Computed values

formula  space group  functional  D(E) averaged from about 0.4 eV below to about 0.4 eV above EF [states/eV per atom]  Hill-averaged shear modulus GH [GPa]  Young's modulus (Voigt–Reuss–Hill average) [GPa]  maximum phonon frequency at Γ (simulation cell) [1/cm]  energy of mixing ΔE_mix (reference states: Mg2LaPd and Mg2LaPt, both in space group Cmcm) [meV per atom]  Poisson's ratio from the Hill-averaged bulk and shear moduli
Mg4La2PdPt  Amm2  HSE06  0.454  27.82  72.12  248.3  0.646  0.296